Simulation summary

compound	case	method	remark	net s spin on the atom (in its PAW sphere) [electrons]	net p spin on the atom (in its PAW sphere) [electrons]
low-density amorphous InGaZnO$_{4}$ (5.53 g/cm³)	O atom (neighbours Ga at 1.85 Å (which has 3 O), Ga at 1.86 Å (5 O), Zn at 2.00 Å (4 O); 2.99 Å from the defect) at an O vacancy (charge +1; the missing O was bonded to 1 In and 2 Ga; nearest metals Ga at 1.7 Å, In at 2.2 Å, Ga at 2.5 Å, Zn at 3.0 Å and Ga at 3.5 Å)	LAK on r2SCAN geometries	a learned potential made the glass; it may ionize in a larger cell; this form is never the stable one in HSE06	0.006	0.056